First-principles data

r²SCAN predicts that B5N4P [I-4] has a calculated widest band gap in the vicinity of the Fermi level of 3.524 eV and a calculated E_gap (HOMO-LUMO) of 3.524 eV.
optPBE-vdW predicts that ScRuNiSi2 [I-4m2] has a mean density of states in a window of roughly ±0.2 eV centred on EF of 0.489 states/eV per atom.
PBEsol+SOC predicts that diiron silicide (Fe2Si) [P-3m1] has a magnetic moment per atom of 0.67 μ_B/atom.
HSE predicts that In2Ga2AlAs5 [I-4m2] has a volume per atom of 25.0 A^3/atom.
r²SCAN gives Al2MnTi [P4/mmm] a mean density of states in a window of roughly ±0.2 eV centred on EF of 0.538 states/eV per atom, a mean Fermi velocity ⟨vF⟩ of 4.041 10⁵ m/s, a spin polarization around the Fermi energy of -22.26 % and a maximum spin magnetic moment on a single atom of 3.298 μ_B.
HSE gives TiTa2Ba3O9 [P-3m1] a mean density of states in a window of roughly ±0.4 eV centred on EF of 0.186 states/eV per atom.
PET-OMat-S (machine-learned potential) gives Mn2ZnC [P63/mmc] a shear modulus (VRH average) of 80.92 GPa, a Hill-averaged Young's modulus of 205.6 GPa, an elastic stiffness coefficient c11 of 256.6 GPa, an elastic stiffness coefficient c12 of 91.70 GPa, an elastic stiffness coefficient c13 of 102.5 GPa and an elastic stiffness coefficient c33 of 238.5 GPa.
vdW-DF predicts that the neutral Cu interstitial in AgAuF6 [P312] (24-atom cell) (remark: doubtful) has a cell spin magnetic moment of 0.000 μ_B and a maximum spin magnetic moment on a single atom of 0.001 μ_B.
r²SCAN+rVV10 predicts that an Y dopant on a Bi site in α-bismuth iron oxide (1 in 8) (remark: doubtful: it includes the strain energy of another functional's geometry) has a ΔE_sub of -6.24 eV.
GGA-PBEsol predicts that an Al dopant on a Ga site in Ga4PtRh [P4/mmm] (1 in 16) has a mean density of states in a window of roughly ±0.4 eV centred on EF of 0.443 states/eV per atom.
r²SCAN gives an In dopant on a W site (11-fold site) in Al4W [Cm] (1 in 9) a cell parameter a of 5.282 angstrom, a lattice parameter b of 17.76 angstrom, a lattice constant c of 5.233 angstrom, a ⟨dNN⟩ (dopant site, 11-fold coordination) of 2.905 angstrom and a relative change in volume per atom of 1.668 %.
HSE gives the (101) surface plane of Cu5Rh [P4/mmm] (10.0 Å film) (remark: doubtful: it includes the strain energy of another functional's geometry) a specific surface energy of 1.57 J/m^2.
HISS gives a Mn dopant on a Cr site in HfCrCN [Cm] (1 in 8) (remark: doubtful) a cell spin magnetic moment of 1 μ_B.
MS0 predicts that the (010) surface plane of Zn2MgS2Te [Imm2] (10.2 Å film) has an EA of 3.53 eV.
BEEF-vdW predicts that Mg4Hf3ZrCu3AgIn4 [R3m] (remark: doubtful: it includes the strain energy of another functional's geometry) has an E_form of -0.01 eV/atom.
r²SCAN gives the (0001) surface plane of Pt3Mn [P6_3/mmc] (4.5 Å film) a mean density of states in a window of roughly ±0.2 eV centred on EF of 0.807 states/eV per atom and a maximum spin magnetic moment on a single atom of 4.231 μ_B.
LDA gives the (10-11) surface plane of Ir4Ru [R-3m] (4.7 Å film) a vacuum work function of 5.47 eV.
PET-OMat-S (machine-learned potential) gives a neutral Ti-on-Zr antisite defect in Nb2TiZrN4 [P3m1] (32-atom cell, from the pure elements) a formation energy E_f of 0.01 eV.
r²SCAN+SOC gives Ir5Sc6Mg [Immm] a mean density of states in a window of roughly ±0.4 eV centred on EF of 0.325 states/eV per atom.
r²SCAN predicts that AgBaAsTe3 [P2_1/m] has a cell parameter a of 8.843 angstrom, a lattice parameter b of 4.442 angstrom and a lattice constant c of 10.05 angstrom.
GGA-PBEsol predicts that Cu2Ni4Co [C2/m] has a volume per atom of 10.6 A^3/atom.
r²SCAN+D3(BJ) gives the (010) surface plane of HgCu2SiS3Se [Cm] (11.6 Å film) an ionization potential (IP) of 5.70 eV.
HSE gives the (010) surface plane of Sn3GeSi2 [Cm] (6.4 Å film, hydrogen-capped) a calculated lowest direct bandgap of 1.870 eV.
HSE predicts that Sn substituting for Ge in GeCu2O4 [C2/c] (1 in 4) (remark: doubtful: it includes the strain energy of another functional's geometry) has a ΔE_sub of 0.89 eV.